crystal, space group, case, method, calculated bandgap energy [eV]
(001)-oriented Ni₃Al₄ surface, "C2/m, #12", 9.1 Å film, WC, 0.0